DFT results

DFT-PBEsol predicts that monoclinic In3P2As [Cc, No. 9] (remark: doubtful: the gap is so narrow that the bands may be inverted) has a hole effective mass mh* harmonically averaged over directions of 0.053 m0.
DFT (r2SCAN) predicts that hexagonal HfK2H6 [P-62m, No. 189] has a hole effective mass mh* harmonically averaged over directions of 2.470 m0.
DFT (r2SCAN) gives orthorhombic ordered InP0.5As0.5 [Pmc21, No. 26] a hole effective mass mh* harmonically averaged over directions of 0.124 m0.
HSE06+D3(BJ) gives monoclinic CrTe2I [C2/m, No. 12] a hole effective mass mh* harmonically averaged over directions of 0.303 m0 and a largest local spin magnetic moment μ_spin of 3.429 μ_B.
r²SCAN+D3(BJ)-ATM predicts that monoclinic Sn2Cd3MgO8 [Pm, No. 6] (remark: doubtful) has a hole effective mass mh* harmonically averaged over directions of 2.606 m0.
DFT-PBEsol predicts that triclinic CdZn3Hg2S2Se4 [P1, No. 1] (remark: doubtful: it relaxed to a cell whose proportions differ from the given one's by over 8%) has a hole effective mass mh* harmonically averaged over directions of 0.121 m0, an isotropic shear modulus μ (Hill approximation) of 21.54 GPa, a Hill-averaged Young's modulus of 57.81 GPa, a Γ-point frequency of the computational cell's topmost phonon branch of 303.6 1/cm, an alloy formation enthalpy from the Cm parent compounds HgZn2SSe2 and HgCd2SSe2 of 2.173 meV/atom and an isotropic Poisson ratio (VRH) of 0.342.
mBEEF predicts that cubic IrAgCs2Cl6 [Fm-3m, No. 225] has a hole effective mass mh* harmonically averaged over directions of 3.078 m0.
DFT (r2SCAN) predicts that a free-standing 2D crystal of monoclinic Mo2W3S7Se3 [Cm, No. 8] (1L) (remark: doubtful) has a hole effective mass mh* harmonically averaged over directions of 0.482 m0.